DFT results

[r2SCAN+rVV10] Sn adatom on a free-standing 1H-MoTe2 monolayer containing a single top-layer Te vacancy (remark: this method missed its lab check): binding energy at the most stable site, relative to the free atom (positive = bound) = 3.88 eV, E_TS − E_free atom for penetration through the sheet = 0.56 eV, lowest-energy-site energy with respect to bulk tin = -0.49 eV, relative energy of the pass-through transition state (zero: Sn atom in its bulk) = 3.95 eV, ΔE at the most stable site, relative to an adatom on the defect-free sheet = -2.67 eV, relative energy of the pass-through transition state (zero: adatom on pristine sheet) = 1.76 eV
[RPBE on r2SCAN+rVV10 geometries] Ta adatom on free-standing single-layer 1H-MoS2 containing three empty S columns about one ring (remark: the same calculation in r2SCAN+rVV10 missed its lab check; at its deepest site the atom has taken the place of one Mo, which it pushed off): binding energy at the most stable site, relative to the free atom (positive = bound) = 7.29 eV, ΔE at the most stable site, relative to an adatom on the defect-free sheet = -4.98 eV
[PBEsol on rescaled r2SCAN geometries] hexagonal Ru (#194), O-P pair (interstitial O and P on Ru's site), 96-atom host supercell, defects separated by 1.67 Å, no host atom adjacent to both, 4 ruthenium atoms next to the oxygen (remark: not checked against measurements): E_bind (> 0 attractive, < 0 repulsive) = 1.345 eV
[PBEsol on rescaled r2SCAN geometries] Cu (Fm-3m), Ni-S pair (Ni on Cu's site and S on Cu's site), 108-site supercell, 2.21 Å apart, on lattice sites 2.53 Å apart, sharing 4 host neighbours (remark: the same calculation in r2SCAN missed its lab check on indium's pairs in Cu and Ag): E_bind (> 0 attractive, < 0 repulsive) = 0.121 eV
[r2SCAN+rVV10] one Re atom on free-standing monolayer 1H-WSe2 with two neighbouring Se vacancies in the upper face (remark: this method missed its lab check): binding energy at the most stable site, relative to the free atom (positive = bound) = 5.17 eV, E_TS − E_free atom for penetration through the sheet = -3.55 eV, lowest-energy-site energy with respect to bulk rhenium = 2.79 eV, relative energy of the pass-through transition state (zero: Re atom in its bulk) = 4.41 eV, ΔE at the most stable site, relative to an adatom on the defect-free sheet = -4.34 eV, relative energy of the pass-through transition state (zero: adatom on pristine sheet) = -2.73 eV
[RPBE on rescaled r2SCAN geometries] Mo (Im-3m), Ni-C pair (Ni on Mo's site and interstitial C), 108-site supercell, 1.96 Å apart, sharing 4 host neighbours, C beside 4 Mo (remark: not checked against measurements; the interaction reaches far, so further shells and periodic images may matter): E_bind (> 0 attractive, < 0 repulsive) = 0.036 eV
[rev-vdW-DF2 on r2SCAN+rVV10 geometries] one Sr atom on free-standing monolayer 1H-MoTe2 with two Te vacancies, one in each face and as close as they can be (remark: the same calculation in r2SCAN+rVV10 missed its lab check): binding energy at the most stable site, relative to the free atom (positive = bound) = 3.34 eV, E_TS − E_free atom for penetration through the sheet = -1.12 eV, ΔE at the most stable site, relative to an adatom on the defect-free sheet = -2.41 eV, relative energy of the pass-through transition state (zero: adatom on pristine sheet) = -0.19 eV
[RPBE on r2SCAN+rVV10 geometries] Ga/1H-WSe2 free-standing monolayer with a four-Se vacancy cluster made of two adjacent empty columns (one Ga atom) (remark: the same calculation in r2SCAN+rVV10 missed its lab check): binding energy at the most stable site, relative to the free atom (positive = bound) = 1.46 eV, E_TS − E_free atom for penetration through the sheet = -0.54 eV, ΔE at the most stable site, relative to an adatom on the defect-free sheet = -0.99 eV, relative energy of the pass-through transition state (zero: adatom on pristine sheet) = -0.07 eV
[PBEsol on rescaled r2SCAN geometries] cubic Ir (#225), F-O pair (F off-centre on a vacant Ir site and O off-centre on a vacant Ir site), 108-atom supercell, d(F–O) = 2.56 Å, site separation 2.72 Å, no common host neighbours, F coordinated by 2 Ir, O by 3 Ir (remark: the same calculation in r2SCAN missed its lab check on indium's pairs in Cu and Ag; may include binding to the vacancies beside the guests; the interaction reaches far, so further shells and periodic images may matter): E_bind (> 0 attractive, < 0 repulsive) = 1.316 eV
[r2SCAN+rVV10] one H atom on freestanding graphene bearing a divacancy whose 4 pore-rim carbon atoms have been exchanged for N (remark: barely checked against measurements): binding energy at the most stable site (relative to the free atom, positive if bound) = 3.96 eV, adsorption energy vs ½ H2 at the lowest-energy site = -1.63 eV, energy of the deepest site relative to adsorption on the pristine sheet = -3.11 eV
[rev-vdW-DF2] single Re atom on freestanding monolayer 1H-TaS2 with an O_S substitutional defect in the upper face (remark: the same calculation in r2SCAN+rVV10 missed its lab check): binding energy at the most stable site, relative to the free atom (positive = bound) = 6.81 eV, E_TS − E_free atom for penetration through the sheet = -3.24 eV, lowest-energy-site energy with respect to bulk rhenium = 1.28 eV, relative energy of the pass-through transition state (zero: Re atom in its bulk) = 4.84 eV, ΔE at the most stable site, relative to an adatom on the defect-free sheet = -0.58 eV, relative energy of the pass-through transition state (zero: adatom on pristine sheet) = 2.99 eV
[rev-vdW-DF2 on r2SCAN+rVV10 geometries] Nb/1H-WSe2 free-standing monolayer with a four-Se vacancy cluster made of two adjacent empty columns (one Nb atom) (remark: the same calculation in r2SCAN+rVV10 missed its lab check): binding energy at the most stable site, relative to the free atom (positive = bound) = 6.46 eV, E_TS − E_free atom for penetration through the sheet = -5.19 eV, ΔE at the most stable site, relative to an adatom on the defect-free sheet = -4.48 eV, relative energy of the pass-through transition state (zero: adatom on pristine sheet) = -3.21 eV
[RPBE on rescaled r2SCAN geometries] cubic Al (#225), Cu-O pair (Cu on Al's site and interstitial O), 108-atom host supercell, defects separated by 2.17 Å, no host atom adjacent to both, 3 aluminum atoms next to the oxygen (remark: not checked against measurements): E_bind (> 0 attractive, < 0 repulsive) = -0.278 eV
[HSE06+rVV10 on r2SCAN+rVV10 geometries] one Mn atom on free-standing intact monolayer h-BN under 2% biaxial tension (remark: the same calculation in r2SCAN+rVV10 missed its lab check): binding energy at the most stable site, relative to the free atom (positive = bound) = 0.17 eV, E_TS − E_free atom for penetration through the sheet = 6.08 eV
[rev-vdW-DF2 on r2SCAN+rVV10 geometries] one Re atom on free-standing monolayer 1H-MoSe2 with two neighbouring empty Se columns (remark: the same calculation in r2SCAN+rVV10 missed its lab check): binding energy at the most stable site, relative to the free atom (positive = bound) = 6.31 eV, ΔE at the most stable site, relative to an adatom on the defect-free sheet = -4.91 eV
[PBEsol on rescaled r2SCAN geometries] cubic Rh (#225), Cu-C pair (Cu on Rh's site and interstitial C), separated by 4.27 Å, 1 host atom adjacent to both, 6 Rh around C, 108-site supercell (remark: not checked against measurements): E_bind (> 0 attractive, < 0 repulsive) = 0.030 eV
[RPBE on r2SCAN+rVV10 geometries] single Sr atom on freestanding monolayer 1H-MoSe2 with one Mo and three adjacent Se atoms removed from the upper face (remark: the same calculation in r2SCAN+rVV10 missed its lab check): binding energy at the most stable site, relative to the free atom (positive = bound) = 3.19 eV, E_TS − E_free atom for penetration through the sheet = -1.71 eV, ΔE at the most stable site, relative to an adatom on the defect-free sheet = -2.78 eV, relative energy of the pass-through transition state (zero: adatom on pristine sheet) = -1.30 eV
[r2SCAN] orthorhombic NiSi (#62), C-N pair (C off-centre on a vacant Ni site and N off-centre on a vacant Ni site), MnP-type structure, 96-site supercell, pair separation 2.58 Å (ideal site separation 2.65 Å), no shared host neighbours, C coordinated by 3 Si and 1 Ni, N by 3 Si (remark: not checked against measurements; may include binding to the vacancies beside the guests; the interaction reaches far, so further shells and periodic images may matter): E_bind (> 0 attractive, < 0 repulsive) = 1.168 eV
[RPBE on rescaled r2SCAN geometries] Co (Fm-3m), Mn-H pair (Mn on Co's site and interstitial H), 108-site supercell (remark: not checked against measurements): maximum binding energy among the configurations examined (attraction positive) = 0.063 eV
[RPBE on r2SCAN+rVV10 geometries] Cs adatom on a free-standing 1H-MoTe2 monolayer containing a single top-layer Te vacancy (remark: the same calculation in r2SCAN+rVV10 missed its lab check): binding energy at the most stable site, relative to the free atom (positive = bound) = 1.90 eV, E_TS − E_free atom for penetration through the sheet = 2.40 eV, ΔE at the most stable site, relative to an adatom on the defect-free sheet = -0.94 eV, relative energy of the pass-through transition state (zero: adatom on pristine sheet) = 3.36 eV
[r2SCAN] CuAl2 (I4/mcm), Ru-C pair (Ru on Cu's site and interstitial C), θ phase structure, 96-site supercell (remark: not checked against measurements): maximum binding energy among the configurations examined (attraction positive) = 0.210 eV
[rev-vdW-DF2 on r2SCAN+rVV10 geometries] GaSe monolayer, free-standing, with one top-side Se point vacancy and one Sc atom (remark: the same calculation in r2SCAN+rVV10 missed its lab check; a lower state that displaces an atom of the sheet isn't counted): binding energy at the most stable site, relative to the free atom (positive = bound) = 3.71 eV, ΔE at the most stable site, relative to an adatom on the defect-free sheet = -1.16 eV
[HSE06-D3(BJ) on r2SCAN+rVV10 geometries] one O atom on free-standing graphene with a divacancy whose 4 rim atoms are replaced by O (remark: barely checked against measurements; a lower site may be missing): binding energy at the most stable site (relative to the free atom, positive if bound) = 3.38 eV, adsorption energy vs ½ O2 at the lowest-energy site = -0.70 eV, energy of the deepest site relative to adsorption on the pristine sheet = -1.78 eV
[RPBE on r2SCAN+rVV10 geometries] one Pb atom on free-standing monolayer 1T-SnS2 with one S vacancy in the upper face (remark: the same calculation in r2SCAN+rVV10 missed its lab check): binding energy at the most stable site, relative to the free atom (positive = bound) = 2.64 eV, E_TS − E_free atom for penetration through the sheet = -1.75 eV, ΔE at the most stable site, relative to an adatom on the defect-free sheet = -0.80 eV, relative energy of the pass-through transition state (zero: adatom on pristine sheet) = 0.09 eV
[RPBE on r2SCAN+rVV10 geometries] single Zn atom on freestanding monolayer 1H-WSe2 with an O_Se substitutional defect in the upper face (remark: the same calculation in r2SCAN+rVV10 missed its lab check): binding energy at the most stable site, relative to the free atom (positive = bound) = -0.22 eV, E_TS − E_free atom for penetration through the sheet = 5.01 eV, ΔE at the most stable site, relative to an adatom on the defect-free sheet = 0.09 eV, relative energy of the pass-through transition state (zero: adatom on pristine sheet) = 4.89 eV
[rev-vdW-DF2 on r2SCAN+rVV10 geometries] one Si atom on free-standing pristine graphene (remark: barely checked against measurements): binding energy at the most stable site (relative to the free atom, positive if bound) = 0.68 eV
[r2SCAN+rVV10] one Re atom on free-standing monolayer 1H-MoS2 with Re in place of one Mo (remark: this method missed its lab check; a lower state that displaces an atom of the sheet isn't counted): binding energy at the most stable site, relative to the free atom (positive = bound) = 4.09 eV, lowest-energy-site energy with respect to bulk rhenium = 3.87 eV, ΔE at the most stable site, relative to an adatom on the defect-free sheet = -2.40 eV
[r2SCAN+rVV10] one Si atom on free-standing monolayer h-BN with a four-atom hole (one N and its three neighbours) (remark: barely checked against measurements): binding energy at the most stable site (relative to the free atom, positive if bound) = 9.29 eV, energy of the deepest site relative to adsorption on the pristine sheet = -8.55 eV
[RPBE on r2SCAN+rVV10 geometries] one Ca adatom on free-standing monolayer 1H-MoS2 with a 21.8° pentagon-heptagon tilt boundary containing Mo-Mo bonds (remark: the same calculation in r2SCAN+rVV10 missed its lab check): binding energy at the most stable site, relative to the free atom (positive = bound) = 3.70 eV, ΔE at the most stable site, relative to an adatom on the defect-free sheet = -2.95 eV
[rev-vdW-DF2 on r2SCAN+rVV10 geometries] one carbon atom on defect-free free-standing single-layer hexagonal BN (remark: barely checked against measurements; a lower state that displaces an atom of the sheet isn't counted): binding energy at the most stable site (relative to the free atom, positive if bound) = 1.15 eV
[r2SCAN+rVV10] Re adatom on a free-standing 1T-TiS2 monolayer with a nearest-neighbour S divacancy across the layer, one vacancy in the top and one in the bottom face (remark: this method missed its lab check; includes a lasting relaxation of the sheet; the empty opening is metastable; a lower state that displaces an atom of the sheet isn't counted): binding energy at the most stable site, relative to the free atom (positive = bound) = 5.35 eV, lowest-energy-site energy with respect to bulk rhenium = 2.61 eV, ΔE at the most stable site, relative to an adatom on the defect-free sheet = -0.49 eV
[PBEsol on rescaled r2SCAN geometries] cubic AlRu (#221), Cu-C pair (Cu on Ru's site and interstitial C), CsCl-type structure, 108-site supercell, separation 3.73 Å, 1 shared host neighbour, C with 2 Al and 4 Ru neighbours (remark: not checked against measurements): E_bind (> 0 attractive, < 0 repulsive) = -0.125 eV